Ru(0001) (clean surface), surface Ru atom (bonded to H and 9 Ru; level with the adsorbate-free surface's top heavy atom; one of 4 alike) beside the adsorbed product of the step Ru(dmbd)(CO)3 → C9H9O3Ru* + H* (Ru(dmbd)(CO)3 dissociates at a C-H bond of one of the diene's methyls; dmbd = 2,3-dimethylbutadiene), adsorbed at an areal density of 0.99/nm²
functional: PBEsol ΔSCF on r²SCAN+rVV10 geometries
remark: its lab check passed, but had no case like this; the product may have lower forms
Ru 3d5/2 core-electron binding energy (CEBE) from EF on a scale anchored to one measured line: 279.66 eV
XPS chemical shift of Ru 3d5/2 from the substrate component: -0.33 eV